polar orthorhombic hafnium oxide (Pca21, #29), C_O, charge -1, spin 1/2, on the O site with 4 Hf at a mean 2.18 Å, about C1 symmetry, nucleus: O with 4 Hf at 2.14 to 2.25 Å, 2.52 Å from the atom with the most spin by HSE06 hybrid DFT (remark: the electron may be partly the host's own) => principal ¹⁷O hyperfine value (smallest in size) -19.7 MHz, principal ¹⁷O hyperfine value (middle in size) -19.8 MHz, principal ¹⁷O hyperfine value (largest in size) -48.9 MHz, core-polarization part of the isotropic ¹⁷O hyperfine coupling 7.51 MHz
the gas-phase reaction Si(CH3)2(N(CH3)2)2 + cyclo[OSiH2OSiH2] → Si(CH3)2(N(CH3)2)(OSiH2OSiH2N(CH3)2), second reactant: a molecular model of a siloxane ring of two Si; surface modeled: silica by PBE0-D3(BJ)//ωB97X-D3(BJ) (remark: not checked against measurements) => reaction enthalpy at 298 K -162.1 kJ/mol
AlCl* -> Al* + Cl* on Al/Sc-terminated Al3Sc (111) by RPBE//rev-vdW-DF2 (remark: this method puts whole depositions too far uphill) => reaction energy (each species adsorbed separately) 0.24 eV
Ti-site co-substituted SrTiO3 perovskite (1 Ga + 1 Ta, 4-f.u. cell), space group P4, fully optimized lattice, most stable atomic arrangement found by r2SCAN+rVV10 (remark: not checked against measurements) => mean bond length of Ti 1.953 Å, shortest bond of Ti 1.883 Å, effective coordination number of Ti 5.9, largest displacement of Ti from its ideal site 0.06 Å, largest displacement of O from its ideal site 0.34 Å
LaF3(0001), reaction La* + NH3(g) → La(NH3)* at a top La atom (originally bonded to 9 F), 1.33 nm² cell by RPBE//r2SCAN+rVV10 (remark: not checked against measurements) => reaction energy of the ligand's uptake -0.44 eV
the reaction CCCC* → 2 C2* on Si-terminated C54-TiSi2(111) by rev-vdW-DF2 (remark: the surface itself rearranges) => C-C distance in the transition state (breaking bond) 2.18 Å, magnitude of the transition state's imaginary frequency (rigid slab) 262 cm-1, net Bader charge on the adsorbate in the transition state -4.50 e, zero-point correction to the forward barrier -0.07 eV
electron-impact ion-pair formation from gas-phase CoI(CO)3 giving Co(CO)3⁺ and I⁻ by PBE0-D3(BJ)//ωB97X-D3(BJ) (remark: not checked against measurements; a ground state's spin is unsure) => thermochemical threshold energy at 0 K 6.67 eV
MoS2, recoiling Mo atom, 2H polytype, bonded to 6 S, 150-atom cell at 0 K, at r2SCAN+rVV10's lattice, kicked about 3° off the line of one of its bonds, towards that neighbour, 3° from pointing at a bonded neighbour, 130° from the c axis, on a line that passes 0.1 Å from the S atom 2.4 Å ahead by r2SCAN molecular dynamics (remark: not checked against measurements) => energy stored in the relaxed damage (after a recoil of 17.2 eV) 11.01 eV
gas-phase ion-pair formation e⁻ + tmeda → CH2NMe2⁺ + CH2NMe2⁻ + e⁻, parent molecule: tetramethylethylenediamine by r2SCAN-D4//ωB97X-D3(BJ) (remark: not checked against measurements) => thermochemical threshold energy at 0 K 8.73 eV
platinum at the coincidence-lattice interface of copper (111) with the nitrogen-terminated (111) face of TiN, A = 0.66 nm² per solute, coincidence lattice of 4:3 surface meshes, azimuthal rotation 30°, TiN strained by -2.4% and -2.4% by r2SCAN meta-GGA (remark: this method missed its lab check; an idealized interface, with no sites tried inside the TiN) => Rice-Wang change in the work of separation per solute atom (negative if embrittling) (solute on the TiN fracture surface) 2.83 eV, change in the work of separation per area (solute on the TiN fracture surface) 0.68 J/m²
hydroxylated α-Al2O3(1-102), with 4.1 terminal OH and 4.1 bridging OH per nm², surface Al atom (bonded to 5 O, and to Cl of the adsorbate; 1.7 Å below the adsorbate-free surface's top heavy atom; one of 2 alike) beside the adsorbed product of the step O-H* + HfCl4 → O-HfCl3* + HCl, coverage 0.82 per nm² by r2SCAN+rVV10 (remark: the product may have lower forms) => shortest bond length Al-O 1.77 Å, longest bond length Al-O 1.99 Å, bond length Al-Cl (to the adsorbate) 2.39 Å
the gas-phase abstraction SiCl(CH3)3 + H → Si(CH3)3 + HCl by PW6B95-D3(BJ)//ωB97X-D3(BJ) (remark: the same calculation in ωB97M-V missed its lab check on activation energies) => activation enthalpy at 298 K (from separated reactants, doublet path) 68.5 kJ/mol
N2O adsorbed on amorphous Si3N4 with 4.3 NH2 and 4.3 NH per nm², coverage 0.86 per nm², intact by HSE06-D3//r2SCAN+rVV10 (remark: not checked against measurements; one small patch, and a learned potential made the glass; the surface is metastable, as it has a lower form) => adsorption energy (negative if bound) -0.38 eV
electron-induced dipolar dissociation of gaseous V(SH)2 into V(SH)⁺ and SH⁻ by ωB97M-V//ωB97X-D3(BJ) (remark: not checked against measurements) => thermochemical threshold energy at 0 K 8.16 eV
gas-phase dissociation CH2=CF⁻ → C2HF⁻ + H, parent molecule: 1-fluorovinyl radical by ωB97M-V//ωB97X-D3(BJ) (remark: not checked against measurements) => dissociation energy at 0 K 4.00 eV
pristine Ta(110), ordered monolayer of the phosphonic acid C4H11O3P (R-PO(OH)2 → RPO3H* + ½ H2, R = butyl) by BEEF-vdW on rev-vdW-DF2 geometries (remark: this kind of calculation missed its lab check; at one density or more, a proton has passed between the heads, so the equation gives their average form) => packing density with the lowest energy per molecule (out of 3.72, 4.35 and 5.21) 4.35 molecules/nm²
two-dimensional GeSe monolayer with the SnS-type lattice, +4% in-plane biaxial strain, relaxed starting from a polar phase by DFT (PBEsol) (remark: not checked against measurements) => valence band maximum relative to the vacuum above -4.915 eV, conduction band minimum relative to the vacuum above -3.714 eV
tetragonal P4mm PbTiO3(001) ferroelectric capacitor with V(001) electrodes under short-circuit boundary conditions, 17 cation planes with TiO2 outermost, V in the bcc structure strained to the film's in-plane cell, sharp-interface monodomain model by r2SCAN+rVV10 (remark: not checked against measurements) => lower principal strain of the electrode to fit the film (positive if tensile) -7.9 %, higher principal strain of the electrode to fit the film (positive if tensile) -7.9 %
clean Si0.25Ge0.75(001)-2×1, band of the symmetric Si-H stretch of SiH3 bonded to Si (one mode per cell) at the reacting site after the step SiH4(g) → SiH3* + H* (at the two atoms of one dimer (bare Si and bare Si)), 2.5 nm² surface cell by DFT (PBEsol) (remark: the product may have lower forms) => harmonic wavenumber 2126 cm-1
wurtzite ZnO (P63mc), interstitial Co, in the lowest form on its migration path by r2SCAN meta-GGA (remark: a rival form or path lies close; the supercell may bias an open shell's anisotropy; a doubtful electronic state; not checked against measurements) => lowest principal value of the elastic dipole (positive if it expands the crystal) (charge +2, Fermi level at the valence band top) 9.7 eV, middle principal value of the elastic dipole (positive if it expands the crystal) (charge +2, Fermi level at the valence band top) 14.6 eV, highest principal value of the elastic dipole (positive if it expands the crystal) (charge +2, Fermi level at the valence band top) 14.6 eV
InP(110) (clean surface), surface In atom (bonded to 3 P, and to C of the adsorbate; 0.1 Å below the adsorbate-free surface's top heavy atom) beside reacted GaMe3 (split into C2H6Ga (on P) and CH3 (on In)), surface coverage 0.68 nm⁻² by HSE06 ΔSCF on r2SCAN+rVV10 geometries (remark: its lab check passed, but had no case like this; other products may be lower) => core-level In 3d5/2 binding-energy shift (relative to the substrate's own line) -0.40 eV
CuAl2 (I4/mcm), W on Al's site by r2SCAN meta-GGA => relaxation volume (192-site supercell) -2.5 Å³, distance from the defect atom to the nearest Al atom 2.57 Å, displacement of the W defect atom from the center of its site 0.30 Å, Bader charge of the W defect atom -0.97 e
Lu-doped m-ZrO2 (P21/c), 6.25 cat% Lu, with 1.56% compensating O vacancies, zero stress, one Zr30Lu2O63 special quasirandom structure (SQS) by DFT (PBEsol) (remark: not checked against measurements) => mean optical permittivity 5.22
anatase TiO2 with 1 Y for Ti and 1 P for Ti in 8 formula units, lowest arrangement found, stress-free, space group Cm, the ideal anatase cell's axes a ≤ b, single domain at 0 K and fixed strain by DFT-LDA (remark: the same calculation in r2SCAN+rVV10 missed its lab check; the anatase cell is partly reconstructed) => permittivity between fields of ±1 MV/cm (along b) 32.2, polarization induced by 1 MV/cm (along b, in the stiffer sense) 2.75 μC/cm², energy density stored at 1 MV/cm (along b, in the stiffer sense) 1.36 J/cm³, polarization induced by 1 MV/cm (along b, in the softer sense) 2.77 μC/cm², energy density stored at 1 MV/cm (along b, in the softer sense) 1.38 J/cm³